First-principles data

Formula & Space group & Case & Functional & Remark & E_vac − EF [eV] & experiment \\
\hline
HfSeTe & P3m1 & nanosheet, 1-layer-thick film & rev-vdW-DF2 & - & 4.9 & - \\
HfTiNbN3 & Imm2 & (010) surface, 6.5 Å film & GGA-PBEsol & - & 2.7 & - \\
ε-iron monosilicide(001) & - & film thickness 15.6 Å & GGA-PBE & doubtful & 4.6 & - \\
Sn₂CuAu(11-20) & P-6m2 & film thickness 6.3 Å & GGA-PBEsol & - & 4.3 & - \\
ordered Zr₀.₅Ti₀.₅Si₂(010) & Amm2 & film thickness 5.4 Å & LDA & - & 4.7 & - \\
ordered PtGe₀.₅Si₀.₅(010) & P2₁/m & film thickness 5.5 Å & LDA & - & 5.0 & - \\
rock-salt ZrC & Fm-3m & (001) surface, 9.4 Å film & WC & - & 4.0 & ZrC (Fm-3m): work function 3.8 eV \\
titanium disilicide(010) & Immm & film thickness 11.9 Å & RPBE & - & 4.2 & TiSi2 (Fddd): work function 3.95 eV \\
Th2Al & - & (101) film, about 9 Å thick, with In for the outermost Al & r²SCAN & - & 3.3 & - \\
SnCuAg₂(100) & Pmn2₁ & film thickness 4.6 Å & GGA-PBE & - & 4.3 & - \\
hexagonal sodium bismuthide(0001) & P6₃/mmc & film thickness 8.4 Å & LDA & - & 4.1 & - \\
NbTa₂Ge₆(001) & C222 & film thickness 20.5 Å & GGA-PBE & - & 4.4 & - \\
WP2 & Cmc21 & (010) surface, 5.5 Å film & revPBE & - & 4.9 & - \\
MoTiN₂(10-10) & P-3m1 & film thickness 4.9 Å & GGA-PBEsol & - & 4.4 & - \\
HfSi & P63/mmc & (11-20) surface, 7.5 Å film & GGA-PBE & - & 4.3 & - \\
titanium monosilicide(110) & Fm-3m & film thickness 5.4 Å & GGA-PBEsol & - & 4.5 & - \\